{"formula": "Ir2TbGe2", "sg": "#129", "case": "(100) surface plane, 8.3 Å thick film", "xc": "PBEsol", "density of states N(E) averaged over approximately E_F ± 0.2 eV [states/eV per atom]": 1.747, "spin polarization P close to the Fermi level [%]": -75.09, "maximum atom-resolved spin moment [Bohr magnetons]": 5.843}
{"formula": "SrRbCl3", "sg": "#62", "case": "(100) surface plane, 7.9 Å thick film", "xc": "SOGGA", "remark": "doubtful: it includes the strain energy of another functional's geometry", "γ_surf [J m⁻²]": 0.3}
{"formula": "Pd6Ca2Sb3", "sg": "#189", "case": "(10-10) surface plane, 13.2 Å thick film", "xc": "v2-sregTM", "work function Φ [eV]": 4.0}
{"formula": "SrCa3Hf4Sb8", "sg": "R-3m", "xc": "SCAN+rVV10", "density of states N(E) averaged over approximately E_F ± 0.4 eV [states/eV per atom]": 0.217}